Calculated properties

formula, case, theory, remark, result
chlorine solute at the Σ11[1-10](332) symmetrical tilt grain boundary in face-centered cubic copper, "substituted for the most compressed Cu atom, one solute atom per 1.20 nm² of grain boundary", r²SCAN, this method missed its lab check, energy change on moving the solute from a substitutional site in bulk Cu to the segregation site -0.03 eV
sulfur at the coincidence interface of copper (111) with silicon-terminated 3C-SiC(111), "areal solute density 1/0.72 nm⁻², commensurate 13:9 surface cells, θ = 13.9°, ε(SiC) = -1.4%, -1.4%", r²SCAN, "not checked against measurements; an idealized interface, with no sites tried inside the SiC", "E_seg,min (from a bulk Cu substitutional site, negative if bound) -1.38 eV"
Ag at the coincidence interface of Cu(111) with Al-terminated α-Al2O3(0001), "substituting for Cu 1.6 Å from the interface plane, one solute atom per 0.72 nm², matched at 13:4 surface cells, rotated by 13.9°, Al2O3 strained by -4.2% and -4.2%", r²SCAN, "not checked against measurements; an idealized interface, with no sites tried inside the Al2O3; the cell's two interfaces act on each other across the thin layer", energy change on moving the solute from a substitutional site in bulk Cu to the segregation site -0.28 eV
silver at the coincidence-lattice interface between the (001) faces of Cu and TiN, "substitutional at the most loosely packed Cu site, 0.83 nm² per solute, 13:9 supercell matching, rotation 33.7°, in-plane strain in TiN of 1.5% and 1.5%", r²SCAN, "not checked against measurements; an idealized interface, with no sites tried inside the TiN", energy change on moving the solute from a substitutional site in bulk Cu to the segregation site -0.59 eV
In at the coincidence interface of Cu(111) with N-terminated WC-type TaN(0001), "one solute atom per 0.66 nm², matched at 4:3 surface cells, rotated by 30°, TaN strained by -0.6% and -0.6%", GGA-PBEsol, "not checked against measurements; an idealized interface, with no sites tried inside the TaN", "E_seg,min (from a bulk Cu substitutional site, negative if bound) -0.01 eV"
Ru at the coincidence interface of Cu(111) with N-terminated wurtzite AlN(000-1), "substituting for Cu 3.0 Å from the interface plane, one solute atom per 0.72 nm², matched at 13:9 surface cells, rotated by 13.9°, AlN strained by -2.2% and -2.2%", r²SCAN, "not checked against measurements; an idealized interface, with no sites tried inside the AlN", energy change on moving the solute from a substitutional site in bulk Cu to the segregation site 0.06 eV